Computed values

Formula, Space group, System, Functional, Remark, Surface energy [J/m^2], expt.
(100)-oriented GaAl₄PAs₄ surface, "Imm2, orthorhombic", 8.0 Å thin film, LDA, doubtful: it includes the strain energy of another functional's geometry, 0.90, -
(001)-oriented SrCuSn₂ surface, "Cmcm, orthorhombic", 9.0 Å thin film, HSE06, doubtful: it includes the strain energy of another functional's geometry, 0.67, -
(010)-oriented V₃Cu surface, "Cmmm, orthorhombic", 9.7 Å thin film, PET-MAD-S 1.6 (machine-learned potential), -, 2.44, -
(100)-oriented Ag₂In₃ surface, "P4/mbm, tetragonal", 3.7 Å thin film, PBEsol, -, 0.70, -
(010)-oriented Ru₂CoNiGe₄ surface, "Cm, monoclinic", 5.6 Å thin film, HSEsol, doubtful: it includes the strain energy of another functional's geometry, 1.93, -
(010)-oriented IrAsTe surface, "Pca2₁, orthorhombic", 12.3 Å thin film, HSE06, -, 0.98, -
PtPd2Te6, R-3, "(10-11) surface, 11.3 Å film", PBEsol, -, 0.68, -
Cd2Hg3S2Te3, R3m, "(11-20) surface, 8.8 Å film", r2SCAN, -, 0.15, -
(11-20)-oriented SrSn₂As₂ surface, "R-3m, rhombohedral", 8.4 Å thin film, LDA, doubtful: it includes the strain energy of another functional's geometry, 0.69, -
(010)-oriented Ag₂SiTe₃ surface, "Imm2, orthorhombic", 6.5 Å thin film, mBEEF, doubtful: it includes the strain energy of another functional's geometry, 0.15, -
(100)-oriented YBiSe surface, "P4/nmm, tetragonal", 6.3 Å thin film, PBEsol, -, 0.79, -
(001)-oriented ScZrZn₃ surface, "Cmcm, orthorhombic", 8.5 Å thin film, SG4, doubtful: it includes the strain energy of another functional's geometry, 1.76, -
(010)-oriented PtSeTe surface, "P2₁/m, monoclinic", 3.9 Å thin film, AM05, doubtful: it includes the strain energy of another functional's geometry, 0.72, -
Ru2AlSi, P4/mmm, "(110) surface, 6.2 Å film", MS-B86bl, doubtful: it includes the strain energy of another functional's geometry, 2.35, -
TiNi2Sn, Fm-3m, "(110) surface, 4.3 Å film", SevenNet-l3i5 (machine-learned potential), -, 0.93, -
(110)-oriented Ti₂TaNbC₄ surface, "P4mm, tetragonal", 6.6 Å thin film, HSE06, doubtful: it includes the strain energy of another functional's geometry, 1.71, -
(100)-oriented CrAsTe surface, "Pca2₁, orthorhombic", 6.3 Å thin film, SCAN+rVV10, doubtful: it includes the strain energy of another functional's geometry, 0.80, -
(001)-oriented Mo surface, "Pm-3n, cubic", 8.1 Å thin film, PET-MAD-S 1.6 (machine-learned potential), -, 2.94, "Mo (phase not stated): mean surface energy = 2.63 J/m² (at melting point, in vacuum, zero creep)"
Ag2Cu, P4/nmm, "(110) surface, 8.0 Å film", PET-MAD-S 1.6 (machine-learned potential), -, 1.16, -
orthorhombic CsO4I, Pnma, "(001) surface, 14.4 Å film", WC, doubtful: it includes the strain energy of another functional's geometry, 0.11, -
(11-20)-oriented Zr₂TiN surface, "P6₃/mmc, hexagonal", 6.3 Å thin film, PET-OMat-S (machine-learned potential), -, 1.73, -
(11-20)-oriented ScAuIn surface, "P-6m2, hexagonal", 7.0 Å thin film, LDA, doubtful: it includes the strain energy of another functional's geometry, 1.53, -
(010)-oriented BiAs₃Se₆ surface, "P2₁/m, monoclinic", 5.7 Å thin film, r2SCAN, doubtful: it includes the strain energy of another functional's geometry, 0.31, -
(110)-oriented Ca₂NH surface, "Fd-3m, cubic", 8.8 Å thin film, PET-OMat-S (machine-learned potential), -, 1.14, -